Calculated properties

crystal & system & functional & remark & result \\
\hline
a-SiCN:H with 39 at.% H (modeled as Si36N22C28H54) & reaction Si-N + H2S → Si-SH + H-N of one molecule with one Si-N bond, at one 1.71 Å bond picked for a low transition state, with the attacked Si bonded to 4 N, and the leaving N to 1 H and 2 Si at angles of 112° and 127° to the bond, before the molecule comes & r2SCAN+rVV10 & the glass is a bond-switching model & Bader charge on Si at the site of attack 3.08 e; Bader charge q(N) of the leaving atom -2.01 e \\
porous OSG (SiCOH) with CH3/Si = 2/3 (Si27C18O45H54 cell) & reaction Si-O + NH3 → Si-NH2 + H-O of one molecule with one Si-O bond, in the transition state, for a 1.62 Å bond chosen as representative, where the Si under attack is bound to 3 O and 1 C and the departing O to 2 Si at 141° to the bond & r2SCAN+rVV10 & the glass is a bond-switching model & Bader charge on Si at the site of attack 3.12 e; Bader charge q(O) of the leaving atom -1.53 e; partial charge (Bader) on the molecule's N -1.49 e; net Bader charge on the transferring H 0.58 e \\